Simulation summary

[r²SCAN+D3(BJ)] Ca4Cd (space group P-1, no. 2): computed band-gap energy = 0.0 eV
[DFT-PBEsol] BrCl3F4K2Ti2 (space group I4mm, no. 107): computed band-gap energy = 0.0 eV
[r²SCAN+SOC] Al7AsP4Sb2 (space group P1, no. 1): computed band-gap energy = 1.5 eV
[mTASK] Ag2GeHgS2Te2 (space group C2, no. 5), -3% axial strain in the [010] direction: computed band-gap energy = 0.7 eV
[hybrid DFT (HSE06)] Al3CoNb3Si2 (space group P-62m, no. 189): computed band-gap energy = 0.0 eV
[hybrid DFT (HSE06)] anatase-type O2Sn: computed band-gap energy = 3.5 eV; vs lab value: O2Sn (rutile, P42/mnm): band gap 3.5 eV
[hybrid DFT (HSE06)] Co2NbZn (space group Fm-3m, no. 225): computed band-gap energy = 0.0 eV
[hybrid DFT (HSE06)] layered LiCoO2 (space group R-3m), +3.6% uniaxial strain along [1-100], other dimensions held: computed band-gap energy = 4.1 eV
[GFN1-xTB (tight binding)] SiGeC2 (space group P-4m2): computed band-gap energy = 2.2 eV
[PBEsol+SOC] LiRu2Si (space group Fm-3m), on the lattice of LiCo2Si: computed band-gap energy = 0.0 eV
[DFT (LDA)] TlBiSe2 (space group R3m): computed band-gap energy = 0.2 eV
[DFT-PBEsol] Zr2Sb (space group P4/nmm): computed band-gap energy = 0.0 eV